Task: estimate the HSE12s result for the (100) surface of Ta4Ru in I4/m (7.2 Å film).
Answer: work function 3.9 eV